Computed values

zinc-blende SiGe [F-43m], Ta on Si's site, an ordered alloy, charge -1, spin 1, about Td symmetry | HSE06 | net spin on all the Ge atoms: 0.33 electrons | net spin on all the Si atoms: 0.25 electrons | net spin on all the Ta atoms: 1.41 electrons
Ge, Ti interstitial (Ti_i), q=+2, S=1, approx. C3v, expt. lattice | r2SCAN on HSE06 geometries (remark: a mean over unlike nuclei or directions) | net spin on all the Ge atoms: 0.56 electrons | net spin on all the Ti atoms: 1.44 electrons
rutile GeO2 [P42/mnm], N atom occupying an O lattice site adjacent to a N atom occupying an O lattice site (N_O–N_O), charge 0, S = 1, approximately C2h symmetry | DD-PBE0 on HSE06 geometries | net spin on all the Ge atoms: -0.04 electrons | net spin on all the N atoms: 1.80 electrons | net spin on all the O atoms: 0.24 electrons